- Ca3BiP [Pnma, No. 62], temp. 300 K: r2SCAN+rVV10 lattice thermal conductivity within one 100 nm grain (a) 1.0 W/(m K), lattice thermal conductivity within one 100 nm grain (b) 1.2 W/(m K), lattice thermal conductivity within one 100 nm grain (c) 1.0 W/(m K)
- hafnium tungstate (HfW2O8) [P2_13, No. 198]: r2SCAN meta-GGA formation energy -2.68 eV per atom